DFT results

BaMg2Ge2(100) (I4/mmm, no. 139), 6.9 Å slab by rVV10 => density of states within about 0.2 eV of the Fermi level 0.532 states/eV per atom
Co6Ga5Ge(010) (Cmmm, no. 65), 18.1 Å slab by r2SCAN => density of states within about 0.2 eV of the Fermi level 0.479 states/eV per atom, spin polarisation near the Fermi level 11.93 %, largest spin moment on one atom 0.966 μB
Zr2TiN2 (C2/m), (010) surface, 4.6 Å film by HSE06 => density of states within about 0.2 eV of the Fermi level 0.350 states/eV per atom
NbPd3Zn2 (P4/mmm), (110) surface, 4.0 Å film by PBEsol => density of states within about 0.2 eV of the Fermi level 0.773 states/eV per atom
TaMn2Si (Fm-3m, no. 225) by HISS => density of states within about 0.2 eV of the Fermi level 0.415 states/eV per atom, spin polarisation near the Fermi level -100 %, largest spin moment on one atom 0.824 μB
YNi2SiP(100) (I4mm, no. 107), 3.9 Å slab by MS-B86bl => density of states within about 0.2 eV of the Fermi level 0.482 states/eV per atom
Pd3Ag(0001) (P63/mmc, no. 194), 6.9 Å slab by vdW-DF-cx => density of states within about 0.2 eV of the Fermi level 1.450 states/eV per atom
CoAgAl2 (Fm-3m, no. 225) by WC => density of states within about 0.2 eV of the Fermi level 0.573 states/eV per atom, mean Fermi velocity 5.252 10⁵ m/s
MgLaSn(100) (P4/nmm, no. 129), 13.8 Å slab by PBEsol => density of states within about 0.2 eV of the Fermi level 0.855 states/eV per atom
CaFeNiAs2, (100) film, ≈8 Å thick, As → P substitution at the outermost As sites by r2SCAN => density of states within about 0.2 eV of the Fermi level 0.410 states/eV per atom, spin polarisation near the Fermi level 20.74 %, largest spin moment on one atom 2.559 μB
Ge3Si2C (P3m1), (11-20) surface, 7.3 Å film by PBEsol => density of states within about 0.2 eV of the Fermi level 0.256 states/eV per atom
V2AlC, (11-20) film, ca. 7 Å thick, in the ordered crystal's own setting, outermost Al sites occupied by In by PBEsol => density of states within about 0.2 eV of the Fermi level 0.766 states/eV per atom
TaW2S6 (Cm, no. 8) by HSE06+D3(BJ) => density of states within about 0.2 eV of the Fermi level 0.226 states/eV per atom
Sc3Ir2Ni (P4/mmm, no. 123) by HSE06 => density of states within about 0.2 eV of the Fermi level 0.280 states/eV per atom
Au3Ag2In4 (P3m1), (11-20) surface, 9.0 Å film by HSE06 (remark: doubtful) => density of states within about 0.2 eV of the Fermi level 0.379 states/eV per atom
IrRhCo2 (I-4m2), (100) surface, 7.2 Å film by PBEsol => density of states within about 0.2 eV of the Fermi level 1.555 states/eV per atom, spin polarisation near the Fermi level -23.03 %, largest spin moment on one atom 1.712 μB